According to PBE, Ruddlesden–Popper Sr2FeO3F (+1% biaxial strain in the (001) plane) has a net magnetization of 0.6 μ_B/atom.

At the PBE+U level, NaLiCrO3 (space group P1) shows a ΔEf of -2.1 eV atom⁻¹.